formula & space group & system & method & work function [eV] \\
\hline
CeB4 & P4/mbm & (211) surface & DFT-PBEsol & 4.03 \\
LaMgGa3 intermetallic & I-4m2 & (112) face & r2SCAN+rVV10 & 3.93 \\
Hf3Si2 (hafnium silicide) & P4/mbm & (100) face & DFT-PBEsol & 3.82 \\
Y3InO (yttrium indium oxide) & Pm-3m & (110) face & DFT-r2SCAN & 3.10 \\
Pd4Se (palladium selenide) & P-421c & (102) face & r2SCAN+rVV10 & 5.01 \\
Zr2Co2Zn & P4/mbm & (201) surface & DFT-r2SCAN & 4.02 \\
Bi2SbTe & R-3m & (01-15) surface & r2SCAN+rVV10 & 4.40 \\
AuSb & P63/mmc & (10-10) surface & r2SCAN+rVV10 & 4.52 \\